Simulation summary

We ran RPBE at r2SCAN's lattice on the Ti–C complex (Ti(Si)–C(Si)) in beta-Si3N4 (charge +1, C1 symmetry, local vibrational mode: the 2nd highest of 2) and found that its harmonic frequency ω is 1267 cm-1.

We ran r2SCAN molecular dynamics on a recoiling Si atom in Si (space group Fd-3m) (bonded to 4 Si, 144-atom cell at 0 K, kicked about 3° off [221], 19° from pointing at a bonded neighbour, on a line that passes 0.8 Å from the Si atom 2.2 Å ahead, one trajectory after a recoil of 15.7 eV) (remark: from the last frame, without relaxing) and found that its number of Si lattice sites left unoccupied is 1, its number of displaced atoms remaining (interstitial, off-site or antisite) is 2, its like-atom replacement count is 0.00 and its final PKA distance d_final from its starting site is 0.3 Å.

When the reaction O-H* + SiMe3(NEt2) → O-SiMe3* + HNEt2 (SiMe3(NEt2) = (diethylamino)trimethylsilane) on amorphous HfO2 with 6.7×10¹⁴ OH/cm² (1.19 nm² surface unit cell, gas-phase pressure of 10 Pa) is calculated with transition-state theory on HSE06-D3(BJ)//r2SCAN+rVV10 (remark: not checked against measurements; one patch of a glass that a learned potential made), the Arrhenius activation energy for product desorption into the gas phase at 250 °C is 0.60 eV and the log10(k_des/s⁻¹) of the gaseous product at 250 °C is 11.2.

When the reaction Ru(tmm)(CO)3 → C7H5O3Ru* + H* (by C-H scission; Ru(tmm)(CO)3 = tricarbonyl(trimethylenemethane)ruthenium) at a full inhibitor layer of iodoethane (bound by EtI → C2H4* + I* + ½ H2; 2.5 per nm²) on pristine Ru(0001) (1.57 nm² surface unit cell, gas-phase pressure of 10 Pa) is calculated with transition-state theory on optB88-vdW//r2SCAN+rVV10 (remark: not checked against measurements; an unconfirmed saddle; with estimated vibrations), the decadic logarithm of the rate coefficient in s⁻¹ for reaction out of the adsorbed state at 250 °C is -0.4.

When the Ru interstitial in alpha-quartz GeO2 is calculated with G0W0 from r2SCAN + r2SCAN relaxation energies (remark: a lower state may be missing; less sure for a partly filled d or f shell; an unsure finite-size correction; the host's gap may be too narrow; not converged with the cell's size; not checked against measurements), the (+2/+3) triple donor level above the valence band is 2.95 eV and the (+1/+2) double donor level above the valence band is 4.11 eV.

When IrGe4 (space group P3_121) (structure optimized with r2SCAN) is calculated with HSE06, the ballistic conductance per unit area across the (0001) plane is 0.242 ×10¹⁵ S/m², the ballistic conductance per unit area across the (10-10) plane is 0.0830 ×10¹⁵ S/m², the ballistic conductance per unit area across the (11-20) plane is 0.0815 ×10¹⁵ S/m² and the ballistic conductance per unit area across the (10-11) plane is 0.154 ×10¹⁵ S/m².

When a freestanding (011)-oriented antipolar Pbca Hf0.5Zr0.5O2 thin film with a thickness of 5 cation layers (orientation given in the axes of a 10.0 × 5.2 × 5.1 Å cell, Hf planes alternating with Zr planes, both faces clean) is calculated with r2SCAN+rVV10 (remark: not checked against measurements; it may have no barrier to the lower form; only metastable; the k-mesh can miss a band edge), the ionization energy of the surface with the higher vacuum level is 6.67 eV, the IP (surface with the lower vacuum level) is 6.10 eV, the electron affinity referenced to the higher of the slab's two vacuum levels is 2.51 eV, the electron affinity χ at the face with the lower vacuum level is 1.94 eV and the calculated band gap (counting any surface states) is 4.2 eV.

When the reaction MoO2Cl2 → MoO2Cl2* (in which the surface's O-Si bond parts) at a full inhibitor layer of aniline (bound by aniline → C6H6N* + H*; 1.4 per nm²) on dried non-crystalline SiO2 featuring exposed, strained Si sites and free OH groups at an areal density of 1.4 nm⁻² (1.45 nm² surface unit cell, gas-phase pressure of 10 Pa) is calculated with transition-state theory on HSE06-D3(BJ)//r2SCAN+rVV10 (remark: not checked against measurements; one patch of a glass that a learned potential made; the product can fall back, so it assumes a further step that takes 1 s; the slab has a lower form; with estimated vibrations), the base-10 logarithm of the per-site net rate in s⁻¹ at 250 °C, assuming no competing reactions is -3.2, the base-10 logarithm of the per-site net rate in s⁻¹ at 400 °C, assuming no competing reactions is -5.7 and the base-10 logarithm of the per-site net rate in s⁻¹ at 550 °C, assuming no competing reactions is -7.2.

We ran HSE06 on r2SCAN geometries on an H atom (neighbours In at 1.74 Å (which has 4 O); nearest O at 2.66 and 2.75 Å) at an O vacancy holding two H (charge 0; as two H on metals; the missing O was bonded to 4 In; nearest metals In at 2.1 Å, In at 2.4 Å, In at 2.7 Å, In at 2.8 Å and In at 3.5 Å) in glassy In2O3 (remark: such values missed their lab check, which had only other elements; a learned potential made the glass; includes a lasting rearrangement of the glass) and found that its ²H quadrupolar coupling constant (C_Q) is 0.052 MHz and its quadrupole asymmetry parameter η is 0.24.

When Al(MeCp)(CH3) adsorbed on Al/Sc-terminated Al3Sc(111) is calculated with RPBE//rev-vdW-DF2 (remark: the same calculation in rev-vdW-DF2 missed its lab check), the formation energy referenced to solid Al and gas-phase CH4 and H2 is 7.84 eV.

When polar orthorhombic (Pca21) Hf0.5Zr0.5O2 with S on 6.25% of the anion sites (σ = 0, Hf16Zr16O60S4 SQS (one configuration), monodomain, direction 1 = longest axis, direction 3 = +P defined from the fluorite structure) is calculated with LDA (remark: not checked against measurements), the d33 piezoelectric coefficient is -6.2 pm/V, the d31 piezoelectric coefficient is 1.1 pm/V, the d32 piezoelectric coefficient is -2.2 pm/V, the d15 piezoelectric coefficient is -0.1 pm/V, the d24 piezoelectric coefficient is 15.9 pm/V and the effective piezoelectric coefficient d33,f of a clamped film along c is -6.72 pm/V.

We ran HSE06 on the vacancy–O complex (V(C)–O(C)) in zinc-blende SiC (lowest-energy structure on the migration pathway) (remark: a rival form or path lies close; not checked against measurements) and found that its lowest principal elastic dipole moment at charge +2 and EF = Ev (positive sign: defect expands the lattice) is -21.1 eV, its middle principal elastic dipole moment at charge +2, Fermi level at VBM (sign convention: positive expands the crystal) is -8.0 eV and its P1 in the +2 charge state for EF = Ev (elastic dipole principal values ordered P1 ≥ P2 ≥ P3, positive for dilatation of the crystal) is 20.4 eV.

When NH adsorbed at the bare (110) facet of RuAl (non-dissociative adsorption, θ = 1.00 nm⁻²) is calculated with r2SCAN+rVV10 (remark: this method missed its lab check), the Ead (negative values indicate attraction to the surface) is -5.04 eV.

When rock-salt MgO with 4 Sr for Mg in 16 formula units (one quasi-random cell, stress-free, space group P1, pseudocubic axes a ≤ b ≤ c) is calculated with r2SCAN+rVV10 (remark: not checked against measurements), the unit-cell edge length a is 4.461 Å, the b-axis lattice constant is 4.466 Å, the lattice parameter c is 4.539 Å, the volume per f.u. is 22.61 Å^3 and the maximum absolute deviation of the lattice angles α, β, γ from 90° is 0.7 degrees.

When Ni6 on θ-TaN(0001) terminated by a full NH layer in place of the next N (most stable structure located, not reacted with the substrate) is calculated with PBEsol (remark: the same calculation in r2SCAN+rVV10 missed its lab check; a much lower form may have been missed; a larger cell may hold a lower, longer shape; rests on an intact structure that is metastable against reacting with the surface; the program warned about an electronic state; an idealized termination), the fragmentation energy, N → 3 + 3 atoms, both fragments adsorbed is 1.02 eV.

We ran r2SCAN on an In atom (with a share of the trapped electrons; neighbours O at 2.06, 2.13, 2.29 and 2.40 Å; nearest metal In at 2.76 Å; 2.03 Å from the defect) at an O vacancy (charge 0; the missing O was bonded to 4 In; nearest metals In at 2.0 Å, In at 2.1 Å, In at 2.5 Å, In at 2.5 Å and Ga at 3.5 Å) in low-density a-InGaZnO4 (ρ = 5.53 g/cm³) (remark: not checked against measurements; a learned potential made the glass; with the core hole its sign may differ) and found that its initial-state In 1s core-level binding energy shift relative to the In average in the defect-free film is 0.37 eV and its initial-state In 1s core-level shift (CLS) from the same atom's binding energy in the pristine structure is 0.15 eV.